Simulation summary

Formula  System  Method  Remark  ΔH_298K for the reaction [eV]
the reaction Ru(acac)2(CO)2(g) + AlCl3(g) + 7/2 H2(g) → RuAl(s) + CH3CCC(CH3)O(g) + CH3CHO(g) + CH3CCH(g) + 2 CO(g) + 3 HCl(g) + 2 H2O(g)  acac: acetylacetonate  ωB97M(2) with measured sublimation enthalpies and rev-vdW-DF2's formation energy of the solid  the same calculation in ωB97M-V missed its lab check  6.83
the reaction 1/2 [ScI3]2(g) + 6 SiH2I2(g) → ScSi(s) + 5 SiHI3(g) + 7/2 H2(g)  -  ωB97M(2) with measured sublimation enthalpies and rev-vdW-DF2's formation energy of the solid  the same calculation in ωB97M-V missed its lab check  1.06
reaction MoCl5(g) + 11/2 SiHCl3(g) + H2(g) → MoSi2(s) + 7/2 SiCl4(g) + 15/2 HCl(g)  -  ωB97M-V with measured sublimation enthalpies and rev-vdW-DF2's formation energy of the solid  this method missed its lab check  -0.64
reaction Mo((CH3)3CN)2Cl2(g) + SiH4(g) → Mo(s) + 2 CH3C(CH2)CH3(g) + SiCl2(g) + 3 H2(g) + N2(g)  -  ωB97M(2) with measured sublimation enthalpies  the same calculation in ωB97M-V missed its lab check  1.74